Simulation summary

Q: What does r2SCAN give for the (001) surface of Ir2Zn2B (Cmcm) (ending in Zn over IrZnB)?
A: The work function Φ is 4.63 eV.

Q: What does r2SCAN give for the (010) surface of CoRh4Ga3 (Pmmm) (ending in CoRh2Ga over Rh2Ga2)?
A: The work function Φ is 4.82 eV.

Task: estimate the r2SCAN result for the (100) surface of Co3CdN (Pm-3m) (ending in Co2N over CoCd).
Answer: work function Φ 4.25 eV

Task: estimate the r2SCAN result for the (0001) face of rhombohedral Ag2Al7Y3 (R-3m) (top layer YAg2, then 3 Al).
Answer: work function Φ 4.11 eV

Q: What does r2SCAN give for the (0001) surface of YAgSn (P63mc) (ending in Ag over Sn)?
A: The work function Φ is 4.88 eV.

Task: estimate the r2SCAN+rVV10 result for the (20-1) face of monoclinic tantalum trisulphide (C2/m) (top layer 2 S, then Ta, S, S, S and S).
Answer: work function Φ 4.37 eV

Q: What does r2SCAN give for the (001) face of orthorhombic Al2CoGa (Cmcm) (top layer Al, then CoGa)?
A: The work function Φ is 4.10 eV.

Q: What does r2SCAN give for the (10-11) face of hexagonal MoRu3 (P63/mmc) (top layer MoRu, then 2 Ru)?
A: The work function Φ is 4.45 eV.

Task: estimate the r2SCAN result for the (11-20) face of hexagonal Cu9La2Mn3P7 (P-6) (top layer Cu (out of MnCu), then Cu).
Answer: work function Φ 4.32 eV

Q: What does r2SCAN give for the (001) surface of BaSrRu2Ge2 (P4mm) (ending in Sr over Ge)?
A: The work function Φ is 2.34 eV.

Task: estimate the r2SCAN result for the (011) surface of Ag3AuF8 (C222) (ending in F over 3 F).
Answer: work function Φ 7.45 eV

Task: estimate the r2SCAN result for the (132) face of monoclinic Au3Ba4Sr (Cc) (top layer Ba3Sr0.5Au2 (out of Au3Ba4Sr), then Au3Ba4Sr).
Answer: work function Φ 2.39 eV